DFT results

the Bethe-Salpeter equation (on r²SCAN's bands) run on zircon-type VScO4 finished: lowest singlet exciton binding energy from the Bethe–Salpeter equation = 0.734 eV, energy of the first non-dark singlet exciton relative to the lowest singlet = 325 meV, ΔEST = 360.2 meV
the Bethe-Salpeter equation (on r²SCAN's bands) run on Ba2NiPtO6 (P-3m1) finished: lowest singlet exciton binding energy from the Bethe–Salpeter equation = 1.080 eV, energy separation from S1 to the first bright excitonic state = 316 meV, total oscillator strength of the first bright excitonic transition = 0.20 per nm³, lowest bright exciton oscillator strength for optimally polarised light = 0.3 per nm³, ΔEST = 368.1 meV
the Bethe-Salpeter equation (on r²SCAN's bands) run on tetragonal Hf2GeSiO8 (I-4m2), gap: G0W0 finished: lowest singlet exciton binding energy from the Bethe–Salpeter equation = 0.554 eV, energy of the first non-dark singlet exciton relative to the lowest singlet = 79 meV
the Bethe-Salpeter equation (on r²SCAN's bands) run on orthorhombic Cs4Rb2O6 (Immm) finished: lowest singlet exciton binding energy from the Bethe–Salpeter equation = 1.121 eV, energy separation from S1 to the first bright excitonic state = 137 meV, total oscillator strength of the first bright excitonic transition = 0.15 per nm³, lowest bright exciton oscillator strength for optimally polarised light = 0.4 per nm³, ΔEST = 756.1 meV
the Bethe-Salpeter equation (on r²SCAN's bands) run on TaNbNF7 (P21) finished: lowest singlet exciton binding energy from the Bethe–Salpeter equation = 1.528 eV, energy separation from S1 to the first bright excitonic state = 0.000 meV, energy of the first non-dark singlet exciton relative to the lowest singlet = 0.000 meV, total oscillator strength of the first bright excitonic transition = 1.42 per nm³, lowest bright exciton oscillator strength for optimally polarised light = 4.3 per nm³, ΔEST = 332.0 meV
the Bethe-Salpeter equation (on r²SCAN's bands) run on CsClF2 (R-3m) finished: lowest singlet exciton binding energy from the Bethe–Salpeter equation = 3.872 eV, energy separation from S1 to the first bright excitonic state = 2190 meV, energy of the first non-dark singlet exciton relative to the lowest singlet = 2190 meV, total oscillator strength of the first bright excitonic transition = 0.20 per nm³, lowest bright exciton oscillator strength for optimally polarised light = 0.3 per nm³, ΔEST = 911.7 meV
the Bethe-Salpeter equation (on r²SCAN's bands) run on monoclinic Na3AsO2S2 (Cm), gap: G0W0 finished: lowest singlet exciton binding energy from the Bethe–Salpeter equation = 1.670 eV, energy separation from S1 to the first bright excitonic state = 652 meV, total oscillator strength of the first bright excitonic transition = 0.22 per nm³, lowest bright exciton oscillator strength for optimally polarised light = 0.7 per nm³, ΔEST = 506.1 meV
the Bethe-Salpeter equation (on r²SCAN's bands) run on KBaSCl (R3m) finished: lowest singlet exciton binding energy from the Bethe–Salpeter equation = 0.662 eV, energy separation from S1 to the first bright excitonic state = 0.000 meV, total oscillator strength of the first bright excitonic transition = 0.12 per nm³, ΔEST = 61.0 meV
the Bethe-Salpeter equation (on r²SCAN's bands) run on cubic ZrSrO3 (Pm-3m) finished: lowest singlet exciton binding energy from the Bethe–Salpeter equation = 0.414 eV, energy separation from S1 to the first bright excitonic state = 22 meV, total oscillator strength of the first bright excitonic transition = 2.48 per nm³, ΔEST = 38.3 meV
the Bethe-Salpeter equation (on r²SCAN's bands) run on monoclinic SrPO3F (P21/c), gap: G0W0 finished: lowest singlet exciton binding energy from the Bethe–Salpeter equation = 1.153 eV, energy separation from S1 to the first bright excitonic state = 702 meV, energy of the first non-dark singlet exciton relative to the lowest singlet = 702 meV, total oscillator strength of the first bright excitonic transition = 0.16 per nm³, lowest bright exciton oscillator strength for optimally polarised light = 0.5 per nm³, ΔEST = 164.0 meV
the Bethe-Salpeter equation (on r²SCAN's bands) run on wolframite-type WMgO4 finished: lowest singlet exciton binding energy from the Bethe–Salpeter equation = 1.190 eV, energy separation from S1 to the first bright excitonic state = 136 meV, energy of the first non-dark singlet exciton relative to the lowest singlet = 136 meV, total oscillator strength of the first bright excitonic transition = 1.34 per nm³, lowest bright exciton oscillator strength for optimally polarised light = 4.0 per nm³, ΔEST = 280.9 meV
the Bethe-Salpeter equation (on r²SCAN's bands) run on tetragonal NH4AgCl4 (P-4) finished: lowest singlet exciton binding energy from the Bethe–Salpeter equation = 1.423 eV, energy separation from S1 to the first bright excitonic state = 562 meV, total oscillator strength of the first bright excitonic transition = 0.19 per nm³, lowest bright exciton oscillator strength for optimally polarised light = 0.3 per nm³, ΔEST = 290.8 meV
the Bethe-Salpeter equation (on r²SCAN's bands) run on hexagonal Pb2CaCl6 (P-62m) finished: lowest singlet exciton binding energy from the Bethe–Salpeter equation = 0.262 eV, energy separation from S1 to the first bright excitonic state = 45 meV, total oscillator strength of the first bright excitonic transition = 1.27 per nm³, lowest bright exciton oscillator strength for optimally polarised light = 3.8 per nm³, ΔEST = 40.7 meV
the Bethe-Salpeter equation (on r²SCAN's bands) run on orthorhombic TlF (Pbcm) finished: lowest singlet exciton binding energy from the Bethe–Salpeter equation = 0.303 eV, energy separation from S1 to the first bright excitonic state = 0.000 meV, total oscillator strength of the first bright excitonic transition = 3.37 per nm³
the Bethe-Salpeter equation (on r²SCAN's bands) run on orthorhombic PdNa2P2O7 (Imm2) finished: lowest singlet exciton binding energy from the Bethe–Salpeter equation = 2.690 eV, energy of the first non-dark singlet exciton relative to the lowest singlet = 252 meV, ΔEST = 570.4 meV
the Bethe-Salpeter equation (on r²SCAN's bands) run on KNaLi12S7 (P4/nmm) finished: lowest singlet exciton binding energy from the Bethe–Salpeter equation = 0.347 eV